Calculated properties

## antipolar orthorhombic (Pbca) HfO2 with La on 6.25% of the cation sites and compensating vacancies on 1.56% of the O sites, clamped to the polar phase's (001) plane at -1% biaxial strain, in its own lowest orientation, one quasi-random Hf30La2O63 cell
r²SCAN+rVV10 results
average AIM (Bader) charge of La: 2.13 e
average AIM (Bader) charge of Hf: 2.72 e
average AIM (Bader) charge of O: -1.36 e

## La/W co-substituted Pca2₁ ZrO2 (La on 12.5% of cation sites, W on 6.25% of cation sites), cell and ions relaxed to zero stress, single Zr26La4W2O64 SQS cell
r²SCAN+rVV10 results
average AIM (Bader) charge of La: 2.16 e
average AIM (Bader) charge of Zr: 2.68 e
average AIM (Bader) charge of W: 3.10 e
average AIM (Bader) charge of O: -1.32 e